| compound | space group | system | functional | density of states N(E) averaged over approximately E_F ± 0.4 eV [states/eV per atom] |
|---|---|---|---|---|
| Cu5Al11 | P4mm | Pt incorporated on the Cu sublattice (Pt_Cu) (site 2 of 5), dopant: Pt, 20% | DFT (PBEsol) | 0.353 |